Computed values

We ran DFT (r2SCAN) on an oxygen–aluminum defect pair (O_i–Al_Y) in cubic yttrium(III) oxide (charge +2, on the Y site with 6 O at 2.25 to 2.33 Å) (remark: such values missed their lab check, which had only other elements) and found that its initial-state Y 3d binding-energy shift from the perfect crystal (mean over 2 atoms 3.5 Å from the defect's centre) is 0.89 eV, its initial-state Y 3d binding-energy shift from the perfect crystal (mean over 2 atoms 3.6 Å from the defect's centre) is 0.39 eV, its initial-state Y 3d binding-energy shift from the perfect crystal (one atom 3.8 Å from the defect's centre, the lower in value of 2 sorts there) is 0.51 eV, its initial-state Y 3d binding-energy shift from the perfect crystal (mean over 2 atoms 3.8 Å from the defect's centre, the higher in value of 2 sorts there) is 0.61 eV, its initial-state Y 3d binding-energy shift from the perfect crystal (one atom 3.9 Å from the defect's centre) is 0.47 eV and its initial-state Y 3d binding-energy shift from the perfect crystal (one atom 4.2 Å from the defect's centre) is 0.65 eV.